DFT results

Task: estimate the BLYP result for Au₂AgSb in P4/mmm.
Answer: heat of formation 0.1 eV atom⁻¹

Task: estimate the RPA@r2SCAN result for SrAgAs in P-6m2.
Answer: heat of formation -0.8 eV atom⁻¹

Task: estimate the LDA result for AuBiTe in C2/c (remark: doubtful: it relaxed to a cell whose proportions differ from the given one's by over 8%).
Answer: heat of formation 0.0 eV atom⁻¹

Q: What does PBEsol give for TiPtAg2 in P21/m?
A: The heat of formation is -0.3 eV atom⁻¹.

Task: estimate the PBEsol result for Cd4SSe3 in P3m1.
Answer: heat of formation -0.6 eV atom⁻¹

Task: estimate the r2SCAN result for SnSiMn₆Ge₄ in P6/mmm (remark: doubtful: it includes the strain energy of another functional's geometry).
Answer: heat of formation -0.1 eV atom⁻¹

Task: estimate the AM05 result for WPdSi in Pnma (remark: doubtful: it includes the strain energy of another functional's geometry).
Answer: heat of formation -0.3 eV atom⁻¹

Q: What does r2SCAN give for SnGeSSe₃ in P2₁/m (remark: doubtful: it includes the strain energy of another functional's geometry)?
A: The heat of formation is -0.3 eV atom⁻¹.